Crystal & Case & Theory & Remark & Excess stress per surface in the direction of the 7.07 Å cell edge (positive values tensile) [N/m] & Half the slab's total excess 2D stress perpendicular to the 7.07 Å lattice vector (tensile positive) [N/m] & abs. excess shear stress (per face, along the 7.07 Å cell axis) [N/m] \\
\hline
free-standing (111) slab of polar orthorhombic (Pca21) ZrO2 with 5 cation layers & polar axis ∥ c, biaxial strain ε = -1.5%, uncapped & r²SCAN+rVV10 & not checked against measurements; includes the effect of the field from its faces' net charge & 3.10 & 4.27 & 0.18 \\